Computed values

DFT (PBE) run on In3NPAs (space group Cm, No. 8), +0.8% uniaxial strain along [001] finished: longest P–neighbour distance in the first coordination sphere = 2.589 angstrom, mean transverse normal strain = -0.288 %
DFT (PBEsol) run on Ge3Si3N8 (space group P-6, No. 174), +1.2% biaxial strain in the (0001) plane finished: unit cell dimension a = 7.929 angstrom, cell length c = 2.980 angstrom, crystal density = 4.239 g/cm³, ⟨dNN⟩ = 1.776 angstrom, minimum first-shell distance around Si = 1.749 angstrom, longest Si–neighbour distance in the first coordination sphere = 1.761 angstrom
DFT (r2SCAN) run on LiFeNbO4 (space group Imma) finished: net magnetization = 0.6 μ_B/atom
DFT (PBE) run on Mn2Zr (space group Fd-3m, No. 227), on the lattice of ZrV2 finished: density of states N(E) averaged over approximately EF ± 0.2 eV = 1.135 states/eV per atom, electron spin polarization in an energy window around EF = 56.19 %, max. atomic spin moment ms = 1.434 μ_B
MACE-MPA-0 (machine-learned potential) run on Li4Mg2SiSn (space group Cmm2), +2% uniaxial strain along [001], other dimensions held finished: strain energy = 1.014 meV atom⁻¹, σ (uniaxial, tension positive) = 0.869 GPa
HSE06@PBE run on Ga6PAs5 (space group Cm, No. 8) finished: theoretical smallest valence-to-conduction band gap at the same k-point = 1.130 eV
PBE0@PBE run on Hf2LaKO6 (space group Amm2, No. 38), at 8 GPa finished: theoretical smallest valence-to-conduction band gap at the same k-point = 6.196 eV
hybrid DFT (HSE06) run on AuAsO2 (space group R-3m, No. 166) finished: theoretical band gap = 1.2 eV
DFT (PBE) run on Sn8Ni2Ba3Li2 (space group C2/m, No. 12) finished: unit cell dimension a = 17.86 angstrom, lattice parameter b = 6.873 angstrom, cell length c = 6.546 angstrom, β (conventional cell) = 98.00 degrees
PBE+D3(BJ) run on MoW3S7Se (space group P3m1, No. 156), +2% biaxial strain in the (0001) plane finished: volume = 18 Å³/atom
DFT (PBEsol) run on ZrHf3CN3 (space group Pm, No. 6), +2.4% uniaxial strain along [100] finished: unit cell dimension a = 5.558 angstrom, lattice parameter b = 3.143 angstrom, cell length c = 5.434 angstrom, crystal density = 11.90 g/cm³, ⟨dNN⟩ = 2.269 angstrom, minimum first-shell distance around C = 2.260 angstrom
DFT (PBE) run on MgCdGa (space group I-4m2), on the lattice of MgCdSi finished: density of states N(E) averaged over approximately EF ± 0.2 eV = 0.419 states/eV per atom, average Fermi velocity = 11.20 10⁵ m/s
SevenNet-l3i5 (machine-learned potential) run on Ni3Co3Sb2 (space group P4mm, No. 99), +1% uniaxial strain along [100] finished: strain energy = 0.555 meV atom⁻¹, σ (uniaxial, tension positive) = 1.382 GPa
PET-OMAD-S (machine-learned potential) run on TiHfC2 (space group Pmmn, No. 59) finished: bulk modulus B0 = 244 GPa
SevenNet-0+D3(BJ) (machine-learned potential) run on HfTi3O8 (space group P2/c), P2/c order with 50% unlike pairs finished: ΔE relative to the C222 configuration = 1.167 meV atom⁻¹
PBE+rVV10L run on MoSSe (space group P-6m2), +2.25% shear strain between [11-20] and [1-100] finished: harmonic average of the effective mass of holes over crystal directions = 0.903 m_0, strain energy = 2.277 meV atom⁻¹, shear stress = 1.670 GPa